DFT results

1. R-3m Sr2NI(0001) on I-42d MgGeAs2(110): r2SCAN+rVV10 with HSE06 band edges valence offset (film less substrate) -0.939 eV, conduction offset (film less substrate) 0.347 eV
2. cubic PtP2(110)/cubic BeS(110): r2SCAN+rVV10 with HSE06 band edges valence offset (film less substrate) 1.38 eV, conduction offset (film less substrate) -0.943 eV
3. rhombohedral Ga2O3(01-12)/ferroelectric orthorhombic ZrO2(100): r2SCAN+rVV10 with HSE06 band edges valence offset (film less substrate) 0.468 eV, conduction offset (film less substrate) -0.398 eV [observed: the interface of Ga2O3 with ZrO2: valence band offset = 0.3 eV (ZrO2's edge is the higher, Ga2O3 is beta phase); the interface of ZrO2 with Ga2O3 (β): conduction band offset = 1.2 eV (in size, (-201) face, ZrO2 by ALD)]
4. R-3m CuFeO2(01-12) on Fm-3m MgO(100): r2SCAN+rVV10 with HSE06 band edges valence offset (film less substrate) 1.84 eV, conduction offset (film less substrate) -3.13 eV
5. cubic Ag2O(100)/cubic NaBr(100): r2SCAN+rVV10 with HSE06 band edges valence offset (film less substrate) 1.83 eV, conduction offset (film less substrate) -2.47 eV
6. orthorhombic CaB2O4(101)/tetragonal Rb2CaH4(001): r2SCAN+rVV10 with HSE06 band edges valence offset (film less substrate) -1.78 eV, conduction offset (film less substrate) 1.01 eV
7. trigonal SrMg2As2(10-11)/tetragonal SrHBr(001): r2SCAN+rVV10 with HSE06 band edges valence offset (film less substrate) 3.33 eV, conduction offset (film less substrate) 0.415 eV
8. Fd-3m Ge(110) on Pmmn CrSBr(001): r2SCAN+rVV10 with HSE06 band edges valence offset (film less substrate) 1.51 eV, conduction offset (film less substrate) 0.451 eV